At the r²SCAN+rVV10 level, non-crystalline HfO$_{2}$-Al$_{2}$O$_{3}$-ZrO$_{2}$-Ta$_{2}$O$_{5}$ (molar ratio 68.2:9.1:18.2:4.5) (remark: a learned potential made the glass; this method failed its lab check; its conductivities tend to be low) shows an AF thermal conductivity at 600 K of 1.01 W m-1 K-1. According to r²SCAN+rVV10, non-crystalline Ge$_{43}$Te$_{33}$Se$_{24}$ (remark: a learned potential made the glass; this method failed its lab check; its conductivities tend to be low) has an AF thermal conductivity at 600 K of 0.160 W m-1 K-1.